Computed values

compound, space group, system, functional, result
Al2IrO6, P42/mnm, "temperature: 300, mass of: Al, mass: 45.0", "Boltzmann equation in PET-OMat, on a structure that the potential relaxed and DFT didn't, with Al's mass set to 45", "mean width of the phonons, as a share of their frequency, at 300 K by the Boltzmann equation in a learned potential, with one element's mass changed 0.92 %; share of the lattice thermal conductivity that is tunnelling between modes at 300 K by the Boltzmann equation in a learned potential, with one element's mass changed 1.05 %; share of the heat-carrying phonons' scattering that is by four-phonon collisions at 300 K by the Boltzmann equation in a learned potential, with one element's mass changed 3.4 %; free path beyond which half of the heat is carried at 300 K by the Boltzmann equation in a learned potential, with one element's mass changed 84.1 nm"
vacancy-ordered double perovskite rubidium hexachlorostannate, -, "temperature: 300, mass of: Rb, mass: 132.9", "Boltzmann equation in PET-MAD, on a structure that the potential relaxed and DFT didn't, with Rb's mass set to 132.9", "mean width of the phonons, as a share of their frequency, at 300 K by the Boltzmann equation in a learned potential, with one element's mass changed 12.54 %"